Computed values

According to DFT (PBEsol), TiTaAlN in P-6m2 has a DOS within ~0.4 eV of EF of 0.431 states/eV per atom.
At the r2SCAN meta-GGA level, ZrPd2Si2 in Cmc2_1 shows a lattice parameter along the a axis of 3.837 Å, a length of lattice vector b of 11.24 Å and a unit-cell parameter c of 7.341 Å.
According to r2SCAN+rVV10, neutral Va_Pd (next to 1 Co and 11 Pd) in CoPd8 in I4/mmm (27-atom cell) has a DOS within ~0.4 eV of EF of 1.069 states/eV per atom, a spin polarization around the Fermi energy of -29.61 % and a largest atomic spin magnetic moment of 2.392 Bohr magnetons.
At the DFT (PBEsol) level, the (100) LaRuNiAs2 surface in P4/nmm (4.2 Å film) shows a vacuum work function of 4.1 eV.